DFT results

Ba–Pb pair (neutral atoms, isolated), lowest state found, E(AB) − E(A) − E(B) by scalar-relativistic CCSD(T) (remark: not checked against measurements; lacks spin-orbit coupling, which matters here) -> interatomic potential at 1.2 Å 172.6 eV, interatomic potential at 1.3 Å 118.0 eV, interatomic potential at 1.4 Å 81.92 eV, interatomic potential at 1.5 Å 57.43 eV, interatomic potential at 1.6 Å 40.42 eV, interatomic potential at 1.8 Å 19.90 eV
O–V pair (neutral atoms, isolated), lowest state found, E(AB) − E(A) − E(B) by scalar-relativistic r2SCAN (remark: not checked against measurements) -> interatomic potential at 0.4 Å 801.1 eV, interatomic potential at 0.45 Å 586.1 eV, interatomic potential at 0.5 Å 426.5 eV, interatomic potential at 0.6 Å 223.8 eV